Compound  Space group  System  Method  Remark  Result
silyl-transfer reaction RhCl3 + SiHCl3 → Rh(SiCl3)Cl2 + HCl in the gas phase  -  -  ωB97X-D3(BJ)  a ground state's spin is unsure  activation entropy at 298 K and 1 bar (from separated reactants, singlet path) -172.3 J/(mol K); zero-point contribution to the activation enthalpy (from separated reactants, singlet path) -4.0 kJ/mol
indium phosphide InP  F-43m  ordered alloy with Be on 1 of 8 In sites, neutral In7BeP8 supercell, space group F-43m  RPBE  -  mean lattice constant a (of the host's cell) 5.889 Å
Si0.5Ge0.5(100) surface with every dimer capped by OH at Si and H at Ge, on alternating sides of the row  -  reaction O-H* + Ti(NMe2)4 → O-Ti(NMe2)3* + HNMe2 (first ligand exchange), lateral cell area of 1.22 nm²  r²SCAN+rVV10  this method missed its lab check on barriers; one random arrangement of the alloy  activation barrier (from the adsorbed state) 0.03 eV; transition-state energy (relative to the separated reactants) -0.91 eV; reverse barrier (from the adsorbed products) 0.88 eV; overall barrier (largest rise from any state to a later one, desorption included) 0.33 eV
single Cs atom on freestanding pristine monolayer PtS2 in the 1T phase  -  -  HSE06+rVV10 on r²SCAN+rVV10 geometries  the same calculation in r2SCAN+rVV10 missed its lab check  binding energy (at its deepest site, against the free atom, positive if bound) 2.31 eV; energy relative to the free atom (at the transition state for passing through) 6.11 eV